We ran r²SCAN on Er₄Co₃B₁₆ (Pmm2, No. 25) and found that its ρ is 7.62 g/cm3, its energy relative to the most stable decomposition products is 99 meV/atom and its DOS(EF) is 0.15 per eV per atom. We ran r²SCAN on MgIn₂I₄ (P4₂/mbc, No. 135) and found that its ρ is 4.07 g/cm3, its energy relative to the most stable decomposition products is 75 meV/atom and its atomization energy per atom is 2.40 eV atom⁻¹.